Computed values

The (11-20) surface of FeCo4Al (P3m1) was studied in r2SCAN meta-GGA, where its surface energy equals 2.36 J/m2.
Within the study of doping limits (r2SCAN+rVV10, against HSE06's band edges), chalcopyrite MgSnAs2 (No. 122) is found to have a n-type doping limit below the conduction-band bottom of -0.20 eV, a p-type doping limit above the valence-band top of 0.36 eV and a higher doping limit of 0.36 eV.
Within revTPSS, TaW (No. 65) is found to have a calculated band gap of 0.00 eV.
Within r2SCANh, Mg15NiS16 (No. 229) is found to have a calculated band gap of 2.96 eV.